Relaxed structures from a DFT study of GaAlAs2 (P-4m2) with O on 3.12% of the As sites (6.8×10²⁰ cm⁻³); ordered alloy, periodic array of neutral dopants, at the undoped r2SCAN lattice

They can include metastable forms, forms that only their symmetry keeps from distorting, and reference structures, such as a clean host or a free molecule. Many lattices were held, and may come from another functional.

A doped cell (16 Al, 31 As, 16 Ga and 1 O atoms, net moment 0.9 μB), relaxed in r2SCAN on the undoped crystal's lattice:
64
Lattice="8.0284 8.0284 0 -8.0284 8.0284 0 0 8.0284 11.3381" pbc="T T T"
Ga -4.019 8.053 0.032
Ga 4.019 8.053 0.032
Ga -4.019 12.018 0.032
Ga 4.019 12.018 0.032
As -4.014 6.021 1.422
As 0 5.987 1.417
As 4.014 6.021 1.422
As 0 10.035 1.44
As 0 14.084 1.417
As -4.202 10.035 1.479
As 4.202 10.035 1.479
O 0 2.007 2.205
Al -2.009 6.008 2.836
Al 2.009 6.008 2.836
Al -6.392 10.035 2.826
Al -2.084 10.035 2.816
Al 2.084 10.035 2.816
Al 6.392 10.035 2.826
Al -2.009 14.063 2.836
Al 2.009 14.063 2.836
As -2.01 8.029 4.229
As 2.01 8.029 4.229
As -6.046 12.031 4.236
As -2.01 12.042 4.229
As 2.01 12.042 4.229
As 6.046 12.031 4.236
As -1.982 16.068 4.236
As 1.982 16.068 4.236
Ga -4.027 8.037 5.64
Ga 4.027 8.037 5.64
Ga -4.027 12.034 5.64
Ga 4.027 12.034 5.64
Ga 0 4.042 5.681
Ga 0 8.031 5.653
Ga 0 12.04 5.653
Ga 0 16.029 5.681
As 0 6.037 7.108
As -4.027 10.035 7.074
As 0 10.035 7.075
As 4.027 10.035 7.074
As -4.014 14.05 7.066
As 0 14.034 7.108
As 4.014 14.05 7.066
As 0 18.064 7.087
Al -2.016 10.035 8.469
Al 2.016 10.035 8.469
Al -6.012 14.041 8.501
Al 6.012 14.041 8.501
Al -2.017 14.058 8.501
Al 2.017 14.058 8.501
Al -2.001 18.064 8.502
Al 2.001 18.064 8.502
As -2.037 12.03 9.897
As 2.037 12.03 9.897
As -5.991 16.07 9.897
As -2.018 16.062 9.927
As 2.018 16.062 9.927
As 5.991 16.07 9.897
As -2.018 20.066 9.927
As 2.018 20.066 9.927
Ga 0 8.002 11.248
Ga 0 12.069 11.248
Ga 0 16.056 11.335
Ga 0 20.072 11.335

A doped cell (16 Al, 31 As, 16 Ga and 1 O atoms, net moment 1 μB), relaxed in r2SCAN on the undoped crystal's lattice:
64
Lattice="8.0284 8.0284 0 -8.0284 8.0284 0 0 8.0284 11.3381" pbc="T T T"
Ga 0 8.033 0
Ga -4.005 8.05 0.048
Ga 4.004 8.05 0.048
Ga -4.036 12.016 0.014
Ga 4.036 12.016 0.014
As -4.004 6.012 1.422
As 0 6.006 1.4
As 4.005 6.013 1.422
As 0 10.038 1.444
As -4.203 10.039 1.477
As 4.203 10.038 1.477
As 0 14.044 1.456
O 0 1.874 2.215
Al -1.99 6.012 2.829
Al 1.99 6.013 2.829
Al -6.394 10.006 2.823
Al -2.087 10.037 2.817
Al 2.087 10.037 2.815
Al 6.394 10.006 2.824
Al -2.035 14.059 2.851
Al 2.035 14.06 2.851
As -2.011 8.03 4.228
As 2.011 8.031 4.228
As -6.056 12.024 4.22
As -2.014 12.038 4.237
As 2.015 12.038 4.236
As 6.055 12.023 4.221
As -1.992 16.06 4.25
As 1.993 16.06 4.25
Ga -4.017 8.041 5.647
Ga 0 8.037 5.648
Ga 4.017 8.041 5.646
Ga -4.04 12.033 5.638
Ga 4.04 12.033 5.639
Ga 0 4.039 5.676
Ga 0.001 12.049 5.658
Ga 0 16.025 5.684
As 0 6.04 7.102
As -4.023 10.039 7.08
As -0.001 10.039 7.073
As 4.024 10.038 7.08
As -0.001 14.039 7.115
As -4.02 14.055 7.063
As 4.02 14.055 7.064
As 0 18.064 7.085
Al -2.009 10.07 8.474
Al 2.009 10.07 8.473
Al -6.012 14.04 8.496
Al 6.013 14.041 8.496
Al -2.023 14.057 8.502
Al 2.023 14.057 8.501
Al -2.001 18.067 8.502
Al 2.001 18.067 8.502
As -2.018 12.051 9.899
As 2.018 12.051 9.898
As -5.981 16.086 9.901
As -2.019 16.067 9.925
As 2.018 16.066 9.923
As 5.981 16.085 9.903
As -2.018 20.07 9.929
As 2.018 20.069 9.929
Ga 0 23.849 11.158
Ga 0 11.983 11.334
Ga 0 20.051 11.333
